the MoO₂F₂ adsorbate on Mo(110) was studied in RPBE//rev-vdW-DF2 (remark: the same calculation in rev-vdW-DF2 missed its lab check on binding energies), where its harmonic Gibbs free energy of adsorption at 10 Pa and 200 °C equals -1.14 eV, its harmonic Gibbs free energy of adsorption at 10 Pa and 300 °C equals -0.86 eV and its harmonic Gibbs free energy of adsorption at 10 Pa and 400 °C equals -0.58 eV.